Computed values

LiNb2O5(010) slab (space group Pmmn), 18.2 Å film by DFT-PBEsol -> average DOS within approximately ±0.2 eV of the Fermi level 0.159 states/eV per atom
TiRhCoAl (space group P4mm) by DFT-PBE -> average DOS within approximately ±0.2 eV of the Fermi level 0.625 states/eV per atom, average Fermi velocity 2.677 10⁵ m/s
Ba2IrO4 (space group I4/mmm) by DFT (LDA) -> average DOS within approximately ±0.2 eV of the Fermi level 0.490 states/eV per atom
SnGe (space group R-3m) by DFT-PBE (remark: doubtful) -> average DOS within approximately ±0.2 eV of the Fermi level 0.065 states/eV per atom
Sb, film with its surfaces parallel to the (10-11) planes, about 11 Å thick, with As for the outermost Sb by DFT-PBEsol (remark: doubtful: a label or description may not fit the structure that was computed) -> average DOS within approximately ±0.2 eV of the Fermi level 0.320 states/eV per atom
Pd2SiGe(010) slab (space group Pmc21), 12.3 Å film by DFT-PBE -> average DOS within approximately ±0.2 eV of the Fermi level 0.422 states/eV per atom
LaY(11-20) slab (space group P-6m2), 8.9 Å film by DFT (LDA) -> average DOS within approximately ±0.2 eV of the Fermi level 1.766 states/eV per atom
AgIn(11-20) slab (space group P-6m2), 9.5 Å film by DFT-PBEsol (remark: doubtful) -> average DOS within approximately ±0.2 eV of the Fermi level 0.345 states/eV per atom
NbN, film with its surfaces parallel to the (11-20) planes, about 7 Å thick, with V for the outermost Nb by optB86b-vdW -> average DOS within approximately ±0.2 eV of the Fermi level 0.469 states/eV per atom, spin polarization near EF 9.74 %, largest on-site spin moment 1.133 μB
Ag2CuAl(010) slab (space group Cm), 5.9 Å film by DFT-r2SCAN -> average DOS within approximately ±0.2 eV of the Fermi level 0.254 states/eV per atom
RhCo2 (space group Immm) by DFT (LDA) -> average DOS within approximately ±0.2 eV of the Fermi level 1.455 states/eV per atom, average Fermi velocity 2.800 10⁵ m/s, spin polarization near EF -38.54 %, largest on-site spin moment 1.821 μB
alpha-Mg(0001) slab, 7.7 Å film by DFT-PBEsol (remark: doubtful: the k-mesh, or the interpolation on it, may be too coarse) -> average DOS within approximately ±0.2 eV of the Fermi level 0.424 states/eV per atom
PtPdZn2(110) slab (space group Pmmm), 4.4 Å film by DFT-PBE -> average DOS within approximately ±0.2 eV of the Fermi level 0.278 states/eV per atom
alpha-Sr2VO4(001) slab (space group I4/mmm), 19.2 Å film by DFT-PBE -> average DOS within approximately ±0.2 eV of the Fermi level 0.359 states/eV per atom, spin polarization near EF 84.44 %, largest on-site spin moment 0.667 μB
Bi-I(11-20) slab, 9.2 Å film by WC (remark: doubtful) -> average DOS within approximately ±0.2 eV of the Fermi level 0.253 states/eV per atom
CuAuSn(001) slab (space group I4/mmm), 12.8 Å film by DFT-PBE (remark: doubtful) -> average DOS within approximately ±0.2 eV of the Fermi level 0.399 states/eV per atom
PtNi2(010) slab (space group P21/m), 5.3 Å film by DFT-PBE -> average DOS within approximately ±0.2 eV of the Fermi level 1.942 states/eV per atom, spin polarization near EF -80.00 %, largest on-site spin moment 0.911 μB
CuSnS2 (space group P4mm) by DFT (LDA) -> average DOS within approximately ±0.2 eV of the Fermi level 0.362 states/eV per atom, average Fermi velocity 5.899 10⁵ m/s
WMoSi4(010) slab (space group Cmmm), 11.7 Å film by vdW-DF-cx -> average DOS within approximately ±0.2 eV of the Fermi level 0.392 states/eV per atom
WMoGeSi3(010) slab (space group Amm2), 6.9 Å film by DFT-r2SCAN -> average DOS within approximately ±0.2 eV of the Fermi level 0.597 states/eV per atom
BaZn2Ga2(100) slab (space group P4/nmm), 9.0 Å film by DFT-PBE -> average DOS within approximately ±0.2 eV of the Fermi level 0.675 states/eV per atom
Ti2NBr (space group P-6m2), (11-20) surface, 6.2 Å film by DFT-PBE -> average DOS within approximately ±0.2 eV of the Fermi level 0.932 states/eV per atom
Ni2AlBi(100) slab (space group Pmn21), 7.9 Å film by RPBE -> average DOS within approximately ±0.2 eV of the Fermi level 0.540 states/eV per atom
fcc Ti(111) slab, 14.2 Å film by revPBE -> average DOS within approximately ±0.2 eV of the Fermi level 1.878 states/eV per atom